Calculated properties

[DFT (PBEsol)] interstitial oxygen impurity at the Σ17 asymmetric grain boundary (1 -5 5)/(-7 -1 1) in body-centred cubic molybdenum, misorientation angle 61.9°, MLFF-screened site, rank 32 out of 60 counting from the most stable, areal solute concentration 0.71 atoms/nm² (remark: not checked against measurements): impurity segregation energy from the most stable site in the molybdenum bulk (negative if the impurity is bound) = -1.15 eV